Calculated properties

PbSe2 (lead diselenide) in I4/mcm, holes by HSE06 with spin–orbit coupling -> S (300 K, doping 1e+18 cm⁻³) -39 μV K⁻¹, S (300 K, doping 1e+19 cm⁻³) 8 μV K⁻¹, S (300 K, doping 1e+20 cm⁻³) 76 μV K⁻¹, S (300 K, doping 1e+21 cm⁻³) 24 μV K⁻¹
Ba2NdNbO6 in Fm-3m, holes by DFT-HSE06 -> S (300 K, doping 1e+18 cm⁻³) 753 μV K⁻¹, S (300 K, doping 1e+19 cm⁻³) 555 μV K⁻¹, S (300 K, doping 1e+20 cm⁻³) 358 μV K⁻¹, S (300 K, doping 1e+21 cm⁻³) 170 μV K⁻¹
TeS2O8 in C2/m, holes by HSE06 with spin–orbit coupling -> S (300 K, doping 1e+18 cm⁻³) 762 μV K⁻¹, S (300 K, doping 1e+19 cm⁻³) 564 μV K⁻¹, S (300 K, doping 1e+20 cm⁻³) 366 μV K⁻¹, S (300 K, doping 1e+21 cm⁻³) 168 μV K⁻¹
La2ZnTiO6 in P21/c, electrons by r²SCAN with spin–orbit coupling -> S (300 K, doping 1e+18 cm⁻³) -705 μV K⁻¹, S (300 K, doping 1e+19 cm⁻³) -507 μV K⁻¹, S (300 K, doping 1e+20 cm⁻³) -312 μV K⁻¹, S (300 K, doping 1e+21 cm⁻³) -141 μV K⁻¹
Ag2HgGeS4 in Pc, holes by r²SCAN with spin–orbit coupling (remark: The undoped crystal's own electrons and holes change the coefficient by 10 μV/K or more up to 10¹⁹ per cm³ at 900 K, and the second set's often at heavier doping and lower temperature too. Those values hang on the gap, and on giving electrons and holes the same relaxation time. r2SCAN usually makes a gap too narrow. HSE06 gives these bands a gap of 1.54 eV) -> S (300 K, doping 1e+18 cm⁻³) 550 μV K⁻¹, S (300 K, doping 1e+19 cm⁻³) 357 μV K⁻¹, S (300 K, doping 1e+20 cm⁻³) 191 μV K⁻¹, S (300 K, doping 1e+21 cm⁻³) 69 μV K⁻¹
X2-scandium oxyorthosilicate in C2/c, holes by HSE06 with spin–orbit coupling -> S (300 K, doping 1e+18 cm⁻³) 738 μV K⁻¹, S (300 K, doping 1e+19 cm⁻³) 539 μV K⁻¹, S (300 K, doping 1e+20 cm⁻³) 340 μV K⁻¹, S (300 K, doping 1e+21 cm⁻³) 139 μV K⁻¹
Ba2SrO3 (barium strontium oxide) in Fddd, holes by r²SCAN with spin–orbit coupling -> S (300 K, doping 1e+18 cm⁻³) 728 μV K⁻¹, S (300 K, doping 1e+19 cm⁻³) 530 μV K⁻¹, S (300 K, doping 1e+20 cm⁻³) 332 μV K⁻¹, S (300 K, doping 1e+21 cm⁻³) 134 μV K⁻¹
RbPt2Se3 (rubidium platinum selenide) in R-3m, electrons by HSE06 with spin–orbit coupling -> S (300 K, doping 1e+18 cm⁻³) -476 μV K⁻¹, S (300 K, doping 1e+19 cm⁻³) -281 μV K⁻¹, S (300 K, doping 1e+20 cm⁻³) -113 μV K⁻¹, S (300 K, doping 1e+21 cm⁻³) -29 μV K⁻¹
ZnInAlF6 (zinc indium aluminum fluoride) in Imma, electrons by r²SCAN with spin–orbit coupling -> S (300 K, doping 1e+18 cm⁻³) -607 μV K⁻¹, S (300 K, doping 1e+19 cm⁻³) -410 μV K⁻¹, S (300 K, doping 1e+20 cm⁻³) -220 μV K⁻¹, S (300 K, doping 1e+21 cm⁻³) -84 μV K⁻¹
SnNb3S6 (tin niobium sulfide) in P63/mcm, holes by HSE06 with spin–orbit coupling -> S (300 K, doping 1e+18 cm⁻³) 10 μV K⁻¹, S (300 K, doping 1e+19 cm⁻³) 10 μV K⁻¹, S (300 K, doping 1e+20 cm⁻³) 10 μV K⁻¹, S (300 K, doping 1e+21 cm⁻³) 8 μV K⁻¹
BaZrO3 (barium zirconate) in I4/mcm, electrons by HSE06 with spin–orbit coupling -> S (300 K, doping 1e+18 cm⁻³) -517 μV K⁻¹, S (300 K, doping 1e+19 cm⁻³) -323 μV K⁻¹, S (300 K, doping 1e+20 cm⁻³) -153 μV K⁻¹, S (300 K, doping 1e+21 cm⁻³) -47 μV K⁻¹
CaNb2O6 (calcium metaniobate) in Pbcn, holes by r²SCAN with spin–orbit coupling -> S (300 K, doping 1e+18 cm⁻³) 707 μV K⁻¹, S (300 K, doping 1e+19 cm⁻³) 509 μV K⁻¹, S (300 K, doping 1e+20 cm⁻³) 314 μV K⁻¹, S (300 K, doping 1e+21 cm⁻³) 141 μV K⁻¹